Ga₂TiHf [I4₁md]
functional: DFT (r2SCAN)
worst-axis resistivity scaling figure of merit ρ_0 × λ: 50.6 ×10⁻¹⁶ Ω m²

Y₆AsN₂S₂ [C2/m]
functional: DFT (r2SCAN)
worst-axis resistivity scaling figure of merit ρ_0 × λ: 32.4 ×10⁻¹⁶ Ω m²

Pu₂BrF₄ [R3̄m]
functional: r2SCAN+U
worst-axis resistivity scaling figure of merit ρ_0 × λ: 454 ×10⁻¹⁶ Ω m²
transport spin polarization P_t: 100 %

NiCo [Pnma]
functional: DFT (r2SCAN)
worst-axis resistivity scaling figure of merit ρ_0 × λ: 7.72 ×10⁻¹⁶ Ω m²
transport spin polarization P_t: 60 %

AlPtSr₂ [R3m]
functional: r2SCAN+rVV10
worst-axis resistivity scaling figure of merit ρ_0 × λ: 25.1 ×10⁻¹⁶ Ω m²

Al₇ZnCa₂ [P4mm]
functional: DFT (r2SCAN)
worst-axis resistivity scaling figure of merit ρ_0 × λ: 71.2 ×10⁻¹⁶ Ω m²

ZnMn₂N [Cmcm]
functional: DFT (r2SCAN)
worst-axis resistivity scaling figure of merit ρ_0 × λ: 51.4 ×10⁻¹⁶ Ω m²

BiAu₆Pd₅ [Immm]
functional: DFT (r2SCAN)
worst-axis resistivity scaling figure of merit ρ_0 × λ: 20.7 ×10⁻¹⁶ Ω m²